ordered Cd0.5Zn0.5Te [R3m] was studied in r²SCAN+rVV10, where its ρ_calc equals 5.70 g/cm^3, its formation energy ΔE_cp relative to the most competing phases equals 21 meV/atom and its cohesive energy of the solid equals 2.49 eV/atom.
Ti2MoIn [Fm-3m] was studied in r²SCAN, where its ρ_calc equals 7.43 g/cm^3, its formation energy ΔE_cp relative to the most competing phases equals 96 meV/atom, its cohesive energy of the solid equals 4.55 eV/atom and its DOS at the Fermi level equals 0.70 per eV per atom.
Within r²SCAN+rVV10, Zn3Al2S6 [R3] is found to have a ρ_calc of 3.28 g/cm^3, a formation energy ΔE_cp relative to the most competing phases of 38 meV/atom and a cohesive energy of the solid of 3.91 eV/atom.
Within r²SCAN, MnNi7As2 [I4/mmm] is found to have a ρ_calc of 8.26 g/cm^3, a formation energy ΔE_cp relative to the most competing phases of 48 meV/atom, a cohesive energy of the solid of 4.32 eV/atom and a DOS at the Fermi level of 0.62 per eV per atom.
Within r²SCAN+rVV10, Er2CTe [R-3m] is found to have a ρ_calc of 9.27 g/cm^3, a formation energy ΔE_cp relative to the most competing phases of 8 meV/atom and a DOS at the Fermi level of 0.10 per eV per atom.
Within r²SCAN+rVV10, zinc-blende magnesium selenide is found to have a ρ_calc of 3.29 g/cm^3 and a cohesive energy of the solid of 3.71 eV/atom. As measured, MgSe (phase not stated) has a cohesive energy of 662 kJ/mol (heats of formation). As measured, MgSe (rock salt, Fm-3m) has a density of 4.21 g/cm³.
Within r²SCAN+rVV10, ordered ZnSnSb1.5P0.5 [C2] is found to have a ρ_calc of 5.54 g/cm^3, a formation energy ΔE_cp relative to the most competing phases of 21 meV/atom and a cohesive energy of the solid of 2.89 eV/atom.
CaLaMnSbO6 [Pc] was studied in r²SCAN, where its ρ_calc equals 5.86 g/cm^3, its formation energy ΔE_cp relative to the most competing phases equals 40 meV/atom and its cohesive energy of the solid equals 5.53 eV/atom.
ordered Mg0.5Hg0.5Ag [I-4m2] was studied in r²SCAN, where its ρ_calc equals 9.90 g/cm^3, its formation energy ΔE_cp relative to the most competing phases equals 4 meV/atom, its cohesive energy of the solid equals 2.10 eV/atom and its DOS at the Fermi level equals 0.28 per eV per atom.
Within r²SCAN+rVV10, Pb2Ga2S5 [Pbca] is found to have a ρ_calc of 5.74 g/cm^3, a formation energy ΔE_cp relative to the most competing phases of -4 meV/atom and a cohesive energy of the solid of 3.86 eV/atom. Measurements on it find a density of 5.85 g/cm³ (orthorhombic, calculated from lattice parameters, X-ray diffraction).
Within r²SCAN+rVV10, AgCd2GaTe4 [I-42m] is found to have a ρ_calc of 5.86 g/cm^3, a formation energy ΔE_cp relative to the most competing phases of 6 meV/atom and a cohesive energy of the solid of 2.76 eV/atom.
Within r²SCAN, Zr2TlIn [P4/mmm] is found to have a ρ_calc of 9.38 g/cm^3, a formation energy ΔE_cp relative to the most competing phases of 7 meV/atom, a cohesive energy of the solid of 4.26 eV/atom and a DOS at the Fermi level of 0.58 per eV per atom.
Within r²SCAN, orthorhombic YF3 [Pnma] is found to have a ρ_calc of 5.06 g/cm^3, a formation energy ΔE_cp relative to the most competing phases of -1051 meV/atom and a cohesive energy of the solid of 6.18 eV/atom. As measured, it has a density of 5.069 g/cm³ (orthorhombic YF3 type, X-ray density, X-ray diffraction) and a cohesive energy of 6.14 eV per atom (heats of formation).
Within r²SCAN+rVV10, Li2ZnSiSe4 [I-42m] is found to have a ρ_calc of 3.98 g/cm^3, a formation energy ΔE_cp relative to the most competing phases of 23 meV/atom and a cohesive energy of the solid of 3.52 eV/atom.
ScNbRu2 [Fm-3m] was studied in r²SCAN, where its ρ_calc equals 8.87 g/cm^3, its formation energy ΔE_cp relative to the most competing phases equals -46 meV/atom, its cohesive energy of the solid equals 6.35 eV/atom and its DOS at the Fermi level equals 0.13 per eV per atom.
Within r²SCAN, ordered TiSn0.5Si1.5 [C2221] is found to have a ρ_calc of 5.25 g/cm^3, a formation energy ΔE_cp relative to the most competing phases of 205 meV/atom, a cohesive energy of the solid of 4.77 eV/atom and a DOS at the Fermi level of 0.35 per eV per atom.
Cs3Mo2N5 [I41] was studied in r²SCAN, where its ρ_calc equals 4.77 g/cm^3, its formation energy ΔE_cp relative to the most competing phases equals 27 meV/atom and its cohesive energy of the solid equals 4.28 eV/atom.
Within r²SCAN+rVV10, disilicon dinitride oxide [Cmc21] is found to have a ρ_calc of 2.83 g/cm^3, a formation energy ΔE_cp relative to the most competing phases of -17 meV/atom and a cohesive energy of the solid of 6.27 eV/atom. In experiments on it, the density is 2.8 g/cm³ (theoretical (fully dense) density).
MgPt2Sn2 [Pmmn] was studied in r²SCAN+rVV10, where its ρ_calc equals 11.08 g/cm^3, its formation energy ΔE_cp relative to the most competing phases equals 46 meV/atom, its cohesive energy of the solid equals 4.79 eV/atom and its DOS at the Fermi level equals 0.28 per eV per atom.
Within r²SCAN+rVV10, Y3GaO6 [Cmc21] is found to have a ρ_calc of 5.46 g/cm^3, a formation energy ΔE_cp relative to the most competing phases of -2 meV/atom and a cohesive energy of the solid of 6.82 eV/atom.
SrCoGa4 [Pmma] was studied in r²SCAN, where its ρ_calc equals 6.40 g/cm^3, its formation energy ΔE_cp relative to the most competing phases equals 59 meV/atom, its cohesive energy of the solid equals 3.33 eV/atom and its DOS at the Fermi level equals 0.33 per eV per atom.
SmInS3 [Pnma] was studied in r²SCAN+rVV10, where its ρ_calc equals 5.75 g/cm^3 and its formation energy ΔE_cp relative to the most competing phases equals 58 meV/atom. Experiment gives SmInS3 (orthorhombic, Pbam) a density of 5.04 g/cm³ (X-ray density).
Within r²SCAN, Pd6SnSb [P4/mmm] is found to have a ρ_calc of 11.31 g/cm^3, a formation energy ΔE_cp relative to the most competing phases of 31 meV/atom, a cohesive energy of the solid of 4.22 eV/atom and a DOS at the Fermi level of 0.42 per eV per atom.
TlSc4Se3 [P63/mmc] was studied in r²SCAN, where its ρ_calc equals 5.98 g/cm^3, its formation energy ΔE_cp relative to the most competing phases equals 23 meV/atom, its cohesive energy of the solid equals 4.66 eV/atom and its DOS at the Fermi level equals 0.62 per eV per atom.